According to r2SCAN, tin at the hafnium position in monoclinic HfO2 [P21/c] (in the q = -2 charge state) has a shortest Sn–O interatomic distance of 2.13 Å, a k_stretch(Sn–O) for the nearest O of 5.3 eV/Å², a distance between Sn and its 2nd closest neighboring O atom of 2.16 Å, a radial Sn–O force constant k_r (2nd closest neighbouring O atom) of 4.0 eV/Å², a 3rd shortest Sn–O interatomic distance of 2.27 Å and a spring constant for stretching between tin and the 3rd closest oxygen atom of 1.7 eV/Å².